First-principles data

Compound; Space group; Case; Functional; Remark; Result
orthorhombic yttrium oxyfluoride (YOF); Pnma; -; r²SCAN; without LO-TO splitting; highest phonon wavenumber at q = 0 (without LO–TO splitting) 556 cm^-1
monoclinic MnPtSe₄; C2/m; 600 K; r2SCAN+rVV10; -; "50% quantile of the κ_L-weighted phonon frequency distribution 56 cm^-1; 90% quantile of the κ_L-weighted phonon frequency distribution 107 cm^-1"
trigonal Ti₃SeCl₇; P3; 300 K; r2SCAN+U+rVV10; -; "size of cubic forces relative to harmonic forces in per cent for classical thermal motion 19; Γ_4ph as a percentage of Γ_total for heat-carrying phonons 8; tunnelling contribution as a percentage of thermal conductivity 5"
CaCuF4; I4/mcm; at 300 K; r²SCAN; -; "lattice thermal conductivity along the a axis 5.0 W/mK; κ_L,b 5.0 W/mK; c-axis phonon thermal conductivity k_ph 5.4 W/mK"